First-principles data

1. rhombohedral BaTiO3 [R3m, #160], Zr atom occupying a Ti lattice site (Zr_Ti): DD-RSH-CAM (remark: this charge state isn't settled) closest zirconium–oxygen distance, charge state +2 1.96 angstrom, Δr(Zr) from the lattice site, q = +2 0.35 angstrom, closest zirconium–oxygen distance, charge state +1 2.03 angstrom, Δr(Zr) from the lattice site, q = +1 0.19 angstrom, closest zirconium–oxygen distance, charge state 0 2.04 angstrom, Δr(Zr) from the lattice site, q = 0 0.18 angstrom